ωB97M-V/SMD//B3LYP-D4 gives HF together with H3O⁺ cleaving the Si–H bond of Si(SiH3)(OH)2–H in water, a silicon cluster model (3 additional explicit water molecules, 1 M preassociated etchant, associative pathway) (remark: this method missed its lab check) a gas-phase electronic contribution to the activation free energy at 25 °C of 42.5 kJ mol⁻¹, a continuum solvation component of the Gibbs free energy barrier at 25 °C of -32.7 kJ mol⁻¹, a ZPE contribution to ΔG‡ at 25 °C of 5.3 kJ mol⁻¹, a thermal enthalpy correction to ΔG‡ (excluding ZPE) at 25 °C of -0.1 kJ mol⁻¹ and an entropic component of the activation free energy (−TΔS, 25 °C) of 52.5 kJ mol⁻¹.